When a (100)-oriented surface of ordered Hf0.8Ti0.2N (I4/m) (10.6 Å thick film) is calculated with HSE06, the electron work function is 2.20 eV. We ran PBEsol on a (001)-oriented surface of Tl2CdGeS4 (I-42m) (6.5 Å thick film) (remark: doubtful) and found that its electron work function is 5.55 eV. We ran r2SCAN on a (001)-oriented surface of Rh2Ga5 (C2/c) (7.1 Å thick film) and found that its electron work function is 4.40 eV. We ran PBEsol on a (110)-oriented surface of V3Au2 (I4/mmm) (8.6 Å thick film) and found that its electron work function is 4.77 eV. When a (100)-oriented surface of lanthanum diselenide (LaSe2) (Immm) (6.4 Å thick film) is calculated with r2SCAN (remark: doubtful), the electron work function is 4.19 eV. We ran LDA on a (11-20)-oriented surface of Hf2ZnC (R-3m) (6.5 Å thick film) and found that its electron work function is 3.03 eV. We ran HISS on a (110)-oriented surface of ordered Mg2.5Zn0.5Ga2 (P4/mmm) (9.3 Å thick film) (remark: doubtful: the cells may differ in a second way, such as a distortion that only some of them made, so their differences needn't come from the stated change) and found that its electron work function is 3.92 eV. When a (100) film of Fe5Pt5Pd2 (about 12 Å thick (on the ordered crystal's own axes), with Ni for the outermost Fe) is calculated with HSE06, the electron work function is 4.79 eV. When a film, in (100) orientation, of Fe2RhAu (thickness ≈ 8 Å, indexed as {110} in the underlying tetragonal cell) is calculated with r2SCAN, the electron work function is 4.73 eV. We ran HSE06 on a (11-20)-oriented surface of Mg2InN (P63/mmc) (4.8 Å thick film) and found that its electron work function is 4.04 eV. We ran r2SCAN on a film, in (110) orientation, of MnFeAl2 (approx. thickness 8 Å, In instead of the outermost Al) (remark: doubtful) and found that its electron work function is 4.12 eV. When the (100) surface of RuCo2CuAl4 (I4/mmm) (5.9 Å film) is calculated with HSE03 (remark: doubtful), the electron work function is 4.92 eV. When a (001)-oriented surface of Mg4PdBi (C2/c) (5.3 Å thick film) is calculated with TM, the electron work function is 3.92 eV. When a (001)-oriented surface of Cs2HgBr (Cmcm) (7.7 Å thick film) is calculated with r2SCAN, the electron work function is 1.86 eV. We ran PBEsol on a (11-20)-oriented surface of TiIr2RhAl4 (R-3m) (8.5 Å thick film) (remark: not the ground state) and found that its electron work function is 4.61 eV. When a sheet of HfSTe (Pm) (1 layer) is calculated with rev-vdW-DF2, the electron work function is 5.04 eV. We ran HISS on a (100)-oriented surface of LaRhNiP2 (P4/nmm) (12.2 Å thick film) and found that its electron work function is 3.89 eV. We ran HSEsol on a (110)-oriented surface of Nb4VC5 (C2/m) (11.8 Å thick film) and found that its electron work function is 3.59 eV. When a (010)-oriented surface of MoCoNi2Si5 (Imm2) (5.7 Å thick film) is calculated with LDA, the electron work function is 4.72 eV. We ran HSE06 on a (10-10)-oriented surface of Zr6CN2 (P-31m) (19.6 Å thick film) and found that its electron work function is 3.03 eV. When a (001)-oriented surface of Ag2PO4 (Fddd) (5.9 Å thick film) is calculated with LDA, the electron work function is 7.85 eV. When a (100)-oriented surface of MgInAl (P4/nmm) (9.3 Å thick film) is calculated with LDA, the electron work function is 4.10 eV. We ran r2SCAN on the (100) surface of ScHfSn (P4/nmm) (8.4 Å film) and found that its electron work function is 3.79 eV. We ran r2SCAN on a film, in (001) orientation, of thorium monocarbide (ThC) (approx. thickness 8 Å, Nb instead of the outermost Th) and found that its electron work function is 4.29 eV. When a (0001)-oriented surface of Sc2Pd2Sn (R-3m) (9.8 Å thick film) is calculated with HSE06, the electron work function is 3.08 eV. We ran PBEsol on a film, in (110) orientation, of Hf2Pt2GaBi (~9 Å thick) and found that its electron work function is 4.13 eV. When the (010) surface of Y3RhPd2InSn2 (Amm2) (19.9 Å film) is calculated with HSE06, the electron work function is 3.37 eV. When a (110)-oriented surface of WMo2Cr (P4mm) (8.7 Å thick film) is calculated with r2SCAN, the electron work function is 4.68 eV. When a (001)-oriented surface of Ti5Se4 (I4/m) (6.9 Å thick film) is calculated with BEEF-vdW, the electron work function is 4.00 eV. We ran TASK on a (0001)-oriented surface of Rh3Pt (P63/mmc) (6.6 Å thick film) and found that its electron work function is 4.93 eV. We ran HSE06 on a (001)-oriented surface of IrCu (P4/nmm) (14.0 Å thick film) and found that its electron work function is 5.80 eV. We ran PBEsol on a (11-20) film of LiCrSe2 (about 7 Å thick ({110} on the underlying cubic axes), with K for the outermost Li) and found that its electron work function is 3.14 eV.